Sr3MgP (Pm-3m), selenium substitutional on phosphorus, 1/8 substitution by v2-sregTM → DOS within ~0.4 eV of EF 0.879 states/eV per atom
Sr2MgIr3Sb4 (P-4m2), neutral vacancy on the antimony sublattice (site 1 of 3), 30-atom supercell by rev-vdW-DF2 → DOS within ~0.4 eV of EF 0.558 states/eV per atom
ordered ScSe0.25S0.75 (P63/mmc) by DFT-LDA → DOS within ~0.4 eV of EF 0.476 states/eV per atom
ordered Hf1.5Zr1.5Co2Si3 (Amm2), nickel substitutional on cobalt (site 2 of 2), 1/12 substitution by r2SCAN-L → DOS within ~0.4 eV of EF 0.723 states/eV per atom
AgSn5 (Fmmm), cadmium substitutional on silver, 1/4 substitution by r2SCAN meta-GGA → DOS within ~0.4 eV of EF 0.428 states/eV per atom
Ti5Ru6Al (Immm), neutral carbon interstitial defect, 24-atom supercell by r2SCAN+SOC → DOS within ~0.4 eV of EF 0.342 states/eV per atom
orthorhombic La2CoO4 by DFT (PBEsol) → DOS within ~0.4 eV of EF 0.333 states/eV per atom, spin polarisation near the Fermi level -59.31 %, largest on-site spin moment 1.310 Bohr magnetons [observed: ordered moment 2.9 μB (for Co)]
SnGe (R-3m), Al substituting for Sn (next to 4 Ge), 1 in 16 by AM05 → DOS within ~0.4 eV of EF 0.120 states/eV per atom